Task: estimate the PBEsol ΔSCF on r2SCAN geometries result for a S_As center in CuAu-I ordered GaInAs₂ (P4̄m2, tetragonal) (In and Ga in alternate (001) planes (the real alloy is mostly random), charge +1, atom: In with 3 As at 2.61 to 2.62 Å and 1 S at 2.66 Å, 2.7 Å from the defect) (remark: such values missed their lab check, which had only other elements; one k-point can split like atoms by about 0.3 eV).
Answer: In 3d core-level shift (CLS) referenced to the ideal bulk crystal 0.50 eV

Task: estimate the ωB97M-V/SMD//B3LYP-D4 result for Ge–O bond cleavage in GeH₃-OH by F⁻ in aqueous solution (3 further explicit waters, etchant at 1 mol/L, associative path) (remark: this method missed its lab check; rough, as its top isn't a saddle).
Answer: gas-phase electronic component of the free-energy barrier at 25 °C 5.8 kJ/mol, continuum solvation contribution to the Gibbs energy of activation at 25 °C 31.2 kJ/mol, ZPE contribution to ΔG‡ at 25 °C 1.2 kJ/mol, thermal enthalpy contribution to the Gibbs free energy of activation at 25 °C -0.2 kJ/mol and −TΔS contribution to ΔG‡ at 25 °C 47.0 kJ/mol

Q: What does DFT-r2SCAN give for an As_Zr center in monoclinic zirconia (charge -1)?
A: The distance of the arsenic atom from its nominal lattice position is 0.40 Å.

Task: estimate the ωB97X-D3(BJ) result for gaseous LaCp2 (name: bis(cyclopentadienyl)lanthanum).
Answer: Hirshfeld charge q(La) 0.47 e, partial charge per Cp ligand (Hirshfeld) -0.24 e, net Hirshfeld spin population at the La site 0.80 and Hirshfeld spin population on each cyclopentadienyl ligand 0.10

Task: estimate the scalar-relativistic r2SCAN result for a pair of neutral Sc and Hf atoms in vacuum (lowest electronic state found, spin-unrestricted).
Answer: net number of unpaired electrons at 1.3 Å 3, net number of unpaired electrons at 1.4 Å 3, net number of unpaired electrons at 1.5 Å 1, net number of unpaired electrons at 1.6 Å 1, net number of unpaired electrons at 1.8 Å 1 and net number of unpaired electrons at 2 Å 1

Task: estimate the DFT-r2SCAN result for an In atom (bonded to 5 O; to 6 O without the defect; 3.46 Å from the defect) at interstitial H (charge -1; as H on metal; nearest metals Zn at 1.7 Å, Zn at 1.7 Å, Ga at 2.2 Å, In at 2.8 Å and In at 3.0 Å) in non-crystalline InGaZnO₄ (remark: not checked against measurements; a learned potential made the glass; usually not the lowest form at this charge; without the cell's charged background, about 0.2 eV higher per unit of positive charge; with the core hole its sign may differ).
Answer: initial-state In 1s binding energy relative to the average for indium in the defect-free film -0.01 eV and In 1s binding energy shift in the initial-state approximation, relative to the same atom without the defect -0.14 eV

Task: estimate the r2SCAN on r2SCAN+rVV10 geometries result for a C atom (in CH3; bonded to 3 H, and to Al of the surface) of reacted SiHMe3 (split into C2H7Si (on Al and N) and CH3 (on Al)) on clean AlN(101̄0) surface (coverage 1.08 per nm²) (remark: other products may be lower).
Answer: ground-state Bader charge of C -0.71 e, net Bader charge of the core-ionized carbon atom, core-hole charge included -1.37 e and gain in QTAIM electron population of the adsorbate due to the core hole (exaggerates the charge transfer) 0.17

Task: estimate the detailed balance with unit sticking on RPBE//rev-vdW-DF2 result for HN(CH₃)₂(ads) on NiSi(111) with Ni/Si termination (remark: the same calculation in rev-vdW-DF2 missed its lab check on binding energies).
Answer: log10 of the desorption rate constant in s⁻¹ at 200 °C 10.6, log10 of the desorption rate constant in s⁻¹ at 300 °C 11.7 and log10 of the desorption rate constant in s⁻¹ at 400 °C 12.4

Q: What does HSE06 on r2SCAN+rVV10 geometries give for monoclinic (P21/c) ZrO2 with Si on 6.25% of the cation sites, with the dopants filling adjacent cation planes in turn, normal to the polar phase's c axis (stress-free, Zr30Si2O64 cell) (remark: not checked against measurements; the monoclinic phase is strongly distorted)?
A: The E − E_Pca2_1 is -69.8 meV per formula unit.

Task: estimate the r2SCAN+rVV10//rev-vdW-DF2 result for the reaction Ru(C6H6)* → Ru(cyclo[CCHCHCHCHCH])* + H* on Ru/Si-terminated CsCl-type RuSi(110) (remark: the same calculation in rev-vdW-DF2 missed its lab check).
Answer: energy barrier for the surface reaction from the adsorbed initial state 1.88 eV

Task: estimate the r2SCAN-D4//ωB97X-D3(BJ) result for the gas-phase ion-pair formation e⁻ + GeMe3Cl → GeMe3⁺ + Cl⁻ + e⁻ (remark: not checked against measurements).
Answer: thermodynamic threshold (T = 0 K) 7.23 eV

Task: estimate the harmonic transition-state theory on optB88-vdW//rev-vdW-DF2 result for the reaction Ru(Me-amd)* + O* → Ru* + CH3NC(CH3)(O)NCH3* on Ru(10-15) (Me-amd: N,N'-dimethylacetamidinate) (remark: the same calculation in rev-vdW-DF2 missed its lab check on barriers; the saddle has no imaginary mode on a rigid slab; the saddle is only one stage's, and another may be higher; the barrier may be too low, as DFT didn't follow the whole path; DFT didn't follow the whole path).
Answer: lg(kf/s⁻¹) at 200 °C, site-normalised, unit coverages -14.6, lg(kf/s⁻¹) at 300 °C, site-normalised, unit coverages -10.0, lg(kf/s⁻¹) at 400 °C, site-normalised, unit coverages -6.8 and 300 °C reverse rate constant per site at unit coverages, log10(k/s⁻¹) 3.3